Computed values

r2SCAN predicts that an O atom (bonded to 2 Ga and 1 Zn; 2.63 Å from the defect) at an O vacancy holding one H (charge +1; as H on metal; the missing O was bonded to 1 In, 2 Ga and 1 Zn; nearest metals Ga at 1.8 Å, Zn at 2.1 Å, In at 2.3 Å, Ga at 2.3 Å and Ga at 3.4 Å) in InGaZnO4 with an amorphous structure (remark: not checked against measurements; a learned potential made the glass; without the cell's charged background, about 0.2 eV higher per unit of positive charge; with the core hole its sign may differ) has an initial-state O 1s binding-energy shift (relative to its element's mean in the defect-free film) of -0.07 eV and an initial-state O 1s binding-energy shift (relative to the same atom without the defect) of 0.36 eV.